Calculated properties

When Mn(i) in AlAs (aluminum arsenide) is calculated with HSE06 (remark: a lower state may be missing; this method missed its lab check), the max. stable charge state q is 2 e and the lowest stable charge state is 0.00 e.
When Ca on Ti's site in tetragonal BaTiO3 in P4mm is calculated with HSE06 (remark: the perfect host is probably unstable at 0 K; a further charge may be stable), the max. stable charge state q is 0.00 e and the lowest stable charge state is -2 e.